DFT results

r2SCAN gives tetragonal Nb4CrRu3 (P4/mmm, tetragonal) an unscreened Drude plasma frequency ħω_p of 4.43 eV, a smallest eigenvalue of the unscreened plasma frequency tensor of 3.60 eV, a ħω of the lowest plasmon of 10.70 eV, an absorptance averaged over the solar spectrum in the opaque limit of 38 %, a luminous transmittance of a 10 nm thick film of 14 % and a width of the hyperbolic region of 0.00 eV.

r2SCAN predicts that La3YRu8P8 (P4/mmm) has an unscreened Drude plasma frequency ħω_p of 3.77 eV, a smallest eigenvalue of the unscreened plasma frequency tensor of 3.68 eV, a ħω of the lowest plasmon of 17.16 eV, an absorptance averaged over the solar spectrum in the opaque limit of 50 %, a luminous transmittance of a 10 nm thick film of 30 % and a width of the hyperbolic region of 0.00 eV.

r2SCAN+rVV10 gives monoclinic Y3Se2S2 (C2/m, monoclinic) an unscreened Drude plasma frequency ħω_p of 3.23 eV, a smallest eigenvalue of the unscreened plasma frequency tensor of 2.63 eV, a ħω of the lowest plasmon of 1.59 eV, a width Δ(ħω) of the transparency band above the plasmon of 1.45 eV, an absorptance averaged over the solar spectrum in the opaque limit of 68 % and a luminous transmittance of a 10 nm thick film of 90 %.

r2SCAN gives orthorhombic BaPtGe2 (Cmcm, orthorhombic) an unscreened Drude plasma frequency ħω_p of 4.15 eV, a smallest eigenvalue of the unscreened plasma frequency tensor of 2.33 eV, a ħω of the lowest plasmon of 12.22 eV, a LSPR quality factor −ε′/ε″ (λ = 633 nm) of 0.00, an absorptance averaged over the solar spectrum in the opaque limit of 47 % and a luminous transmittance of a 10 nm thick film of 35 %.